Relaxed structures from a DFT study of these cases:
- solid Dy(thd)3(bipy); molecular crystal
- gaseous Dy(thd)3(bipy)

They can include metastable forms, forms that only their symmetry keeps from distorting, and reference structures, such as a clean host or a free molecule. Many lattices were held, and may come from another functional.

The crystal (DyC43H65N2O6), relaxed in rev-vdW-DF2 with the lattice free:
{"group": "P-1", "cell": {"a": 10.991, "b": 12.25, "c": 17.262, "alpha": 76.67, "beta": 85.76, "gamma": 69.71}, "sites": [["C", "2i", 0.0012, 0.347, 0.6278], ["C", "2i", 0.0197, 0.8987, 0.1543], ["C", "2i", 0.0257, 0.2582, 0.3104], ["C", "2i", 0.0274, 0.3926, 0.0867], ["C", "2i", 0.0396, 0.3253, 0.0292], ["C", "2i", 0.0658, 0.7049, 0.9862], ["C", "2i", 0.0915, 0.7663, 0.6776], ["C", "2i", 0.1111, 0.5901, 0.5045], ["C", "2i", 0.1146, 0.7799, 0.4105], ["C", "2i", 0.117, 0.6518, 0.4162], ["C", "2i", 0.1261, 0.2784, 0.6062], ["C", "2i", 0.1264, 0.0598, 0.8624], ["C", "2i", 0.1341, 0.4299, 0.1059], ["C", "2i", 0.1557, 0.1535, 0.3222], ["C", "2i", 0.1574, 0.9828, 0.9473], ["C", "2i", 0.1628, 0.077, 0.4074], ["C", "2i", 0.163, 0.0769, 0.2614], ["C", "2i", 0.172, 0.1676, 0.8536], ["C", "2i", 0.1801, 0.668, 0.9438], ["C", "2i", 0.1855, 0.5992, 0.8888], ["C", "2i", 0.1956, 0.5453, 0.1736], ["C", "2i", 0.1979, 0.9859, 0.8013], ["C", "2i", 0.2149, 0.6777, 0.6868], ["C", "2i", 0.2421, 0.2794, 0.6345], ["C", "2i", 0.2439, 0.5818, 0.3805], ["C", "2i", 0.2584, 0.3907, 0.0735], ["C", "2i", 0.2685, 0.2022, 0.3086], ["C", "2i", 0.3045, 0.147, 0.8668], ["C", "2i", 0.3111, 0.8392, 0.6173], ["C", "2i", 0.3211, 0.5112, 0.1433], ["C", "2i", 0.3381, 0.7104, 0.6642], ["C", "2i", 0.3531, 0.4315, 0.093], ["C", "2i", 0.3574, 0.2376, 0.8628], ["C", "2i", 0.3661, 0.1692, 0.5268], ["C", "2i", 0.3747, 0.2131, 0.6017], ["C", "2i", 0.4112, 0.6905, 0.7418], ["C", "2i", 0.4172, 0.9274, 0.1076], ["C", "2i", 0.4242, 0.624, 0.6143], ["C", "2i", 0.442, 0.7308, 0.1996], ["C", "2i", 0.4443, 0.1048, 0.6677], ["C", "2i", 0.4524, 0.2991, 0.5831], ["C", "2i", 0.4794, 0.7425, 0.0532], ["C", "2i", 0.4955, 0.7935, 0.1239], ["Dy", "2i", 0.108, 0.45, 0.7649], ["H", "2i", 0.0222, 0.637, 0.5339], ["H", "2i", 0.0287, 0.8329, 0.4393], ["H", "2i", 0.0434, 0.843, 0.2148], ["H", "2i", 0.0498, 0.9771, 0.1489], ["H", "2i", 0.0582, 0.754, 0.0327], ["H", "2i", 0.0778, 0.8457, 0.1124], ["H", "2i", 0.0834, 0.0402, 0.2696], ["H", "2i", 0.0852, 0.859, 0.6564], ["H", "2i", 0.0879, 0.0346, 0.4177], ["H", "2i", 0.114, 0.0354, 0.9925], ["H", "2i", 0.1149, 0.4975, 0.5101], ["H", "2i", 0.116, 0.8272, 0.3479], ["H", "2i", 0.1182, 0.9095, 0.9557], ["H", "2i", 0.128, 0.2995, 0.9945], ["H", "2i", 0.132, 0.2292, 0.5602], ["H", "2i", 0.15, 0.1319, 0.4517], ["H", "2i", 0.1572, 0.1301, 0.1999], ["H", "2i", 0.1631, 0.9102, 0.8055], ["H", "2i", 0.1658, 0.6059, 0.2144], ["H", "2i", 0.1789, 0.0413, 0.7403], ["H", "2i", 0.1947, 0.5873, 0.5375], ["H", "2i", 0.2012, 0.7771, 0.4405], ["H", "2i", 0.2461, 0.4917, 0.3791], ["H", "2i", 0.2552, 0.9051, 0.652], ["H", "2i", 0.2555, 0.0015, 0.2682], ["H", "2i", 0.2572, 0.6272, 0.3191], ["H", "2i", 0.2575, 0.8571, 0.5615], ["H", "2i", 0.2584, 0.0057, 0.4181], ["H", "2i", 0.2611, 0.2636, 0.3478], ["H", "2i", 0.2627, 0.9438, 0.9584], ["H", "2i", 0.265, 0.69, 0.954], ["H", "2i", 0.2686, 0.2524, 0.2468], ["H", "2i", 0.2736, 0.5648, 0.8554], ["H", "2i", 0.2807, 0.3298, 0.0332], ["H", "2i", 0.3036, 0.95, 0.8112], ["H", "2i", 0.3134, 0.9408, 0.1021], ["H", "2i", 0.3146, 0.2433, 0.4781], ["H", "2i", 0.3169, 0.1026, 0.5383], ["H", "2i", 0.3267, 0.574, 0.4162], ["H", "2i", 0.3409, 0.7392, 0.189], ["H", "2i", 0.354, 0.7508, 0.7799], ["H", "2i", 0.3616, 0.1283, 0.3204], ["H", "2i", 0.3692, 0.0548, 0.881], ["H", "2i", 0.3766, 0.7529, 0.0466], ["H", "2i", 0.3766, 0.6357, 0.5574], ["H", "2i", 0.3917, 0.5462, 0.1598], ["H", "2i", 0.3991, 0.0354, 0.6758], ["H", "2i", 0.404, 0.8542, 0.6015], ["H", "2i", 0.4057, 0.3762, 0.5348], ["H", "2i", 0.427, 0.9678, 0.1566], ["H", "2i", 0.4324, 0.5977, 0.775], ["H", "2i", 0.4405, 0.131, 0.7248], ["H", "2i", 0.4417, 0.7717, 0.25], ["H", "2i", 0.4449, 0.531, 0.6467], ["H", "2i", 0.4461, 0.9768, 0.0517], ["H", "2i", 0.4489, 0.7473, 0.436], ["H", "2i", 0.4509, 0.4014, 0.0688], ["H", "2i", 0.4534, 0.9342, 0.3487], ["H", "2i", 0.4586, 0.3332, 0.6357], ["H", "2i", 0.4622, 0.3531, 0.9368], ["H", "2i", 0.4648, 0.1259, 0.5061], ["H", "2i", 0.4836, 0.359, 0.3994], ["H", "2i", 0.4897, 0.2104, 0.003], ["H", "2i", 0.4959, 0.2935, 0.2717], ["H", "2i", 0.4981, 0.3642, 0.7832], ["N", "2i", 0.0849, 0.5692, 0.8737], ["N", "2i", 0.1045, 0.5052, 0.156], ["O", "2i", 0.0194, 0.588, 0.3211], ["O", "2i", 0.0315, 0.3631, 0.291], ["O", "2i", 0.0863, 0.2709, 0.8348], ["O", "2i", 0.2343, 0.5665, 0.7152], ["O", "2i", 0.247, 0.3345, 0.6882], ["O", "2i", 0.2906, 0.3492, 0.8482]]}

A free molecule (43 C, 1 Dy, 65 H, 2 N and 6 O atoms), relaxed in rev-vdW-DF2:
117
pbc="F F F"
H 2.431 -6.035 1.775
H 1.448 -1.007 6.544
H 2.158 -5.307 -0.625
H 0.723 1.226 5.62
H 2.055 -4.375 3.583
H 1.858 -2.88 4.968
H -2.673 -4.053 -0.324
H -2.53 3.691 -0.611
H 3.891 2.372 -1.419
H 1.484 -2.923 -1.073
H 0.442 1.445 3.129
H -2.77 -4.732 -3.797
H -3.639 -4.124 -2.369
H -2.249 -5.23 -2.171
H -1.607 -1.18 -3.594
H -3.259 -1.725 -3.202
H -2.421 -2.392 -4.632
H -0.449 -3.944 -4.358
H 0.106 -4.437 -2.737
H 0.374 -2.759 -3.302
H -3.014 -3.062 4.396
H -2.799 -1.523 3.509
H -1.394 -2.553 3.837
H -1.106 -4.774 2.592
H -2.384 -5.359 1.499
H -2.692 -5.262 3.252
H -4.768 -3.794 2.802
H -4.454 -3.894 1.05
H -4.6 -2.303 1.837
H -2.426 1.484 -3.718
H -0.694 1.068 -3.791
H -1.366 2.309 -4.896
H 0.414 3.894 -4.131
H 1.074 2.736 -2.929
H 0.559 4.364 -2.416
H -1.89 4.962 -2.294
H -3.136 3.796 -2.827
H -2.044 4.545 -4.015
H -1.653 2.206 3.596
H -2.836 3.48 4.007
H -1.392 3.885 3.039
H -4.546 1.425 1.334
H -4.635 1.95 3.039
H -3.408 0.745 2.529
H -4.337 3.86 0.617
H -3.035 4.887 1.284
H -4.387 4.369 2.319
H 2.935 4.567 -1.068
H 2.82 5.629 0.362
H 1.425 4.623 -0.122
H 5.052 3.529 -0.027
H 4.879 4.522 1.438
H 4.959 2.744 1.568
H 2.758 4.667 2.681
H 2.764 2.9 2.943
H 1.336 3.682 2.226
H 5.41 1.256 -2.666
H 4.112 2.036 -3.617
H 5.045 0.692 -4.313
H 3.603 -2.031 -2.189
H 5.1 -1.14 -1.806
H 4.779 -1.658 -3.485
H 2.925 -0.595 -4.824
H 1.982 0.769 -4.159
H 1.724 -0.873 -3.521
O -0.669 -1.586 -1.291
O -1.309 -1.568 1.392
O -0.341 1.309 -1.338
O -1.263 1.259 1.258
O 1.665 1.54 0.891
O 2.051 -0.371 -1.076
C 2.149 -5.009 1.528
C 1.308 -0.861 5.471
C 1.997 -4.613 0.201
C 0.907 0.373 4.966
C 1.936 -4.078 2.541
C 1.534 -1.912 4.587
C -2.052 -3.17 -0.192
C -1.9 2.833 -0.403
C 3.15 1.729 -0.951
C 1.622 -3.294 -0.056
C 0.746 0.503 3.587
C 1.568 -2.769 2.203
C 1.343 -1.707 3.214
C -1.447 -2.604 -1.326
C -1.962 -2.621 1.108
C -1.098 2.329 -1.45
C -1.963 2.262 0.881
C 2.572 2.174 0.26
C 2.878 0.487 -1.547
N 1.405 -2.399 0.915
N 0.95 -0.508 2.734
C -2.642 -4.385 -2.759
C -2.28 -2.048 -3.595
C -0.329 -3.605 -3.316
C -2.464 -2.568 3.579
C -2.193 -4.764 2.404
C -4.222 -3.329 1.965
C -1.414 1.893 -3.876
C 0.327 3.527 -3.095
C -2.102 4.137 -2.993
C -2.155 3.11 3.224
C -3.946 1.656 2.23
C -3.715 4.049 1.506
C 2.525 4.65 -0.051
C 4.571 3.577 0.961
C 2.435 3.7 2.262
C 4.594 1.073 -3.382
C 4.31 -1.277 -2.563
C 2.485 -0.178 -3.903
C -1.692 -3.184 -2.735
C -2.71 -3.32 2.265
C -1.096 2.991 -2.844
C -2.948 2.796 1.942
C 3.036 3.519 0.863
C 3.585 0.052 -2.847
Dy 0.23 -0.188 0.297

A free molecule (43 C, 1 Dy, 65 H, 2 N and 6 O atoms), relaxed in rev-vdW-DF2:
117
pbc="F F F"
H 2.282 -6.092 1.798
H 1.562 -0.999 6.543
H 2.049 -5.36 -0.605
H 0.831 1.234 5.623
H 1.96 -4.416 3.6
H 1.912 -2.887 4.971
H -2.728 -3.987 -0.386
H -2.539 3.66 -0.584
H 3.892 2.334 -1.483
H 1.464 -2.954 -1.062
H 0.487 1.438 3.138
H -3.693 -3.977 -2.443
H -2.347 -5.137 -2.254
H -2.834 -4.593 -3.874
H -1.541 -1.091 -3.603
H -3.217 -1.584 -3.247
H -2.38 -2.259 -4.673
H 0.377 -2.747 -3.312
H -0.473 -3.892 -4.391
H 0.042 -4.42 -2.767
H -2.684 -1.566 3.541
H -1.349 -2.705 3.794
H -2.989 -3.126 4.365
H -2.586 -5.334 1.367
H -2.838 -5.284 3.13
H -1.24 -4.884 2.442
H -4.822 -3.666 2.771
H -4.54 -3.7 1.01
H -4.565 -2.143 1.876
H -2.276 1.585 -3.778
H -0.54 1.178 -3.775
H -1.16 2.457 -4.867
H 0.543 4.06 -3.948
H 1.171 2.835 -2.797
H 0.617 4.422 -2.203
H -1.847 5.002 -2.191
H -3.054 3.84 -2.816
H -1.926 4.646 -3.931
H -4.487 1.289 1.406
H -4.581 1.846 3.101
H -3.306 0.688 2.6
H -3.138 4.819 1.278
H -4.461 4.25 2.324
H -4.388 3.718 0.629
H -1.433 3.93 3.02
H -1.602 2.25 3.611
H -2.841 3.471 4.017
H 1.188 4.525 0.15
H 1.94 5.24 1.604
H 1.011 3.711 1.72
H 3.486 4.555 -1.019
H 4.153 5.289 0.459
H 4.9 3.821 -0.21
H 3.935 4.132 2.703
H 4.624 2.629 2.027
H 3.029 2.594 2.827
H 4.2 1.964 -3.628
H 5.099 0.593 -4.313
H 5.456 1.141 -2.658
H 3.535 -2.098 -2.251
H 5.065 -1.273 -1.853
H 4.724 -1.747 -3.54
H 2.023 0.796 -4.171
H 1.705 -0.849 -3.567
H 2.918 -0.587 -4.864
O -0.655 -1.558 -1.3
O -1.3 -1.574 1.381
O -0.29 1.334 -1.306
O -1.218 1.256 1.283
O 1.737 1.48 0.888
O 2.07 -0.412 -1.093
C 2.042 -5.057 1.547
C 1.392 -0.86 5.473
C 1.911 -4.658 0.219
C 0.99 0.375 4.97
C 1.861 -4.116 2.557
C 1.584 -1.92 4.592
C -2.083 -3.124 -0.236
C -1.894 2.813 -0.377
C 3.169 1.692 -0.991
C 1.586 -3.328 -0.043
C 0.794 0.496 3.595
C 1.546 -2.795 2.215
C 1.357 -1.723 3.223
C -1.461 -2.553 -1.357
C -1.977 -2.605 1.076
C -1.055 2.349 -1.412
C -1.95 2.236 0.905
C 2.597 2.143 0.215
C 2.898 0.436 -1.571
N 1.4 -2.422 0.925
N 0.966 -0.523 2.745
C -2.703 -4.268 -2.829
C -2.244 -1.935 -3.628
C -0.355 -3.567 -3.344
C -2.422 -2.634 3.558
C -2.327 -4.79 2.287
C -4.257 -3.199 1.948
C -1.26 2.003 -3.867
C 0.422 3.627 -2.942
C -2.019 4.2 -2.927
C -3.889 1.567 2.289
C -3.776 3.952 1.514
C -2.153 3.121 3.23
C 1.704 4.292 1.095
C 3.938 4.33 -0.04
C 3.689 3.192 2.182
C 4.646 0.986 -3.388
C 4.271 -1.365 -2.612
C 2.491 -0.174 -3.934
C -1.71 -3.103 -2.777
C -2.744 -3.308 2.219
C -1.004 3.063 -2.779
C -2.947 2.745 1.965
C 2.999 3.496 0.837
C 3.597 -0.005 -2.873
Dy 0.26 -0.196 0.307
